First-principles data

Task: estimate the r²SCAN+rVV10 result for a pseudomorphic Pd overlayer on clean TaC(100) (remark: this method missed its lab check on wetting).
Answer: energy released per atom on forming the first monolayer from free gas-phase atoms (positive if exothermic) 4.16 eV

Task: estimate the rev-vdW-DF2 result for N2H4 adsorbed on the Ru(0001) surface precovered with 6.9 × 10^14 Cl atoms/cm² (lateral cell area: 1.02 nm²).
Answer: net QTAIM charge on the adsorbate 0.29 e, work function change upon adsorption, ΔΦ -0.49 eV and upper end of the adsorbate's harmonic vibrational spectrum 3306 cm^-1

Q: What does r²SCAN+rVV10 give for a surface Ni atom (bonded to 6 Si, and to N of the adsorbate; 1.7 Å below the adsorbate-free surface's top heavy atom) beside adsorbed atomic N on bare NiSi (010) substrate (Pnma axes, b < a, c) (surface coverage 0.89 nm⁻²) (remark: the thin slab distorts; the surface is metastable, as it has a lower form)?
A: The smallest bonded Ni–Si distance is 2.24 Å, the largest bond length d(Ni–Si) is 2.58 Å and the length of the Ni-N bond to the adsorbed species is 2.26 Å.

Task: estimate the r²SCAN ΔSCF result for an In atom (neighbours O at 2.07, 2.07, 2.20, 2.23, 2.35 and 2.38 Å; nearest metal Zn at 3.21 Å; 2.74 Å from the defect) at interstitial H (charge +1; as a hydroxyl; nearest metals In at 2.6 Å, Zn at 2.6 Å, In at 2.7 Å, In at 3.1 Å and In at 3.2 Å) in amorphous In-Zn oxide (In:Zn = 2:1) (remark: not checked against measurements; a learned potential made the glass; includes a lasting rearrangement of the glass; without the cell's charged background, about 0.2 eV higher per unit of positive charge).
Answer: In 3d core-level binding energy shift relative to the In average in the defect-free film -0.03 eV

Q: What does r²SCAN+rVV10 give for the hydroxylated (111) surface of bixbyite Y2O3 with 3.1 bridging OH groups per nm², following adsorption of 3.1 HF per nm² (A = 1.94 nm² per surface cell) (remark: a rebuilt layer, which a real surface needn't reach; from a provisional projection)?
A: The average H–O ICOHP of added H bonded to 1 O is -9.37 eV and the avg. H-O bond order from ICOBI, added H on 1 O is 0.81.

Q: What does r²SCAN+rVV10//rev-vdW-DF2 give for the elementary step CH2CCH2* + * → CH2C* + CH2* on Cu(111) (remark: the same calculation in rev-vdW-DF2 missed its lab check)?
A: The activation energy (E_a) relative to the adsorbed reactant state is 1.24 eV and the E_TS relative to the gas-phase reactant is 0.24 eV.

Q: What does r²SCAN on HSE06 geometries give for N on C's site next to interstitial O in 4H-SiC (P63mc) (4H polytype, charge 0, spin 1/2, on the quasi-cubic site of C, about Cs symmetry, nucleus: C with 4 Si at 1.88 to 1.90 Å, 3.57 Å from the atom with the most spin) (remark: this charge is never the stable one; in a test radical the isotropic part was over 25% off the all-electron value)?
A: The ¹³C isotropic hyperfine parameter a_iso is 20.3 MHz and the dipolar ¹³C hyperfine coupling constant T (A∥ = a_iso + 2T) is 0.16 MHz.

Task: estimate the PBEsol ΔSCF on r²SCAN geometries result for a Hf atom (bonded to 7 O at 2.05 to 2.40 Å; 2.5 Å from the defect's centre; 3.5 Å into the amorphous HfO2 from the electrode's outer plane) at an O vacancy (2.1 Å into the amorphous HfO2 from the electrode's outer plane) in a stack of amorphous HfO2 film with TiN(001) top and bottom electrodes and 5.2 × 10¹⁴ cm⁻² of extra oxygen (remark: atoms' shifts narrowly missed their lab check; one small model of the interface; the stack has a lower, rebuilt form; the frozen core made Hf's shifts 21% too large in test molecules).
Answer: Hf 4f binding energy shift with respect to the same atom without the defect -0.09 eV, initial-state contribution to the Hf 4f core-level shift relative to the same atom without the defect -0.07 eV and Hf 4f chemical shift due to final-state effects, relative to the same atom in the defect-free system -0.02 eV